DFT results

WC gives Mn substituting for Ni (site 4 of 4) in Ru4IrNi2 in P3m1 (25% Mn) an average DOS within approximately ±0.4 eV of the Fermi level of 1.024 states/eV per atom.
r2SCAN+D4+SOC gives In3Se4 in R-3m an average DOS within approximately ±0.4 eV of the Fermi level of 0.170 states/eV per atom.
PBEsol gives a neutral Ni vacancy (4-fold site) in AuNi5Se8 in F-43m (28-atom cell) an average DOS within approximately ±0.4 eV of the Fermi level of 0.600 states/eV per atom.
optB88-vdW gives the V_Hf^× defect (next to 2 C and 1 N) in Hf8C3N2 in C2/m (26-atom supercell) an average DOS within approximately ±0.4 eV of the Fermi level of 0.403 states/eV per atom.
r2SCAN+rVV10 predicts that Hf2CuAs4 in P-4m2 has an average DOS within approximately ±0.4 eV of the Fermi level of 0.205 states/eV per atom.
LDA gives the Zn_Sn^× defect in ScZnSn in Pnma (24-atom supercell) an average DOS within approximately ±0.4 eV of the Fermi level of 0.559 states/eV per atom.
r²SCAN predicts that the Sb_Ni defect (site 2 of 2) in T′-La4Ni3O8 (1/6 substitution) has an average DOS within approximately ±0.4 eV of the Fermi level of 0.129 states/eV per atom, a spin polarisation near the Fermi level of -21.22 %, a total spin moment per cell of 3.423 μB and a highest spin moment of any atom of 1.011 μB.
HSE06 predicts that W substituting for Ta in Ba2TiTaO6 in Fm-3m (1 in 4) has an average DOS within approximately ±0.4 eV of the Fermi level of 0.204 states/eV per atom.